Formula, Space group, Method, Result
ordered Cs0.5Rb0.5AlF4, "R-3, no. 148", DFT-HSE06, calculated minimum vertical gap between the valence and conduction bands 9.12 eV; bandgap calculated with spin–orbit coupling (SOC) 8.96 eV
Li3S6UV2, "C2/m, no. 12", DFT-HSE06, calculated minimum vertical gap between the valence and conduction bands 1.49 eV
Ba3Lu2O11Zn5, "F-43m, no. 216", DFT-HSE06, calculated minimum vertical gap between the valence and conduction bands 3.94 eV; bandgap calculated with spin–orbit coupling (SOC) 3.92 eV; calculated minimum direct band gap with spin-orbit coupling 3.92 eV
Cl6CrIr, "C2, no. 5", DFT-HSE06, calculated minimum vertical gap between the valence and conduction bands 2.93 eV; bandgap calculated with spin–orbit coupling (SOC) 2.73 eV
Ag4SBr2, P21/m, DFT-HSE06, calculated minimum vertical gap between the valence and conduction bands 2.11 eV; bandgap calculated with spin–orbit coupling (SOC) 1.58 eV
AsCaF5, "P21/c, no. 14", DFT-HSE06, calculated minimum vertical gap between the valence and conduction bands 6.68 eV; bandgap calculated with spin–orbit coupling (SOC) 6.67 eV
BaRe2O8·H2O, "P-1, no. 2", DFT-HSE06, calculated minimum vertical gap between the valence and conduction bands 5.66 eV; bandgap calculated with spin–orbit coupling (SOC) 5.58 eV; calculated minimum direct band gap with spin-orbit coupling 5.64 eV
Ba4GaN3O, "Pbca, no. 61", DFT-r2SCAN, calculated minimum vertical gap between the valence and conduction bands 1.55 eV